r2SCAN+rVV10 predicts that a neutral O vacancy in Ba3In2O6 (space group I4/mmm) has a change of the net moment by a vacancy of 0.00 μB.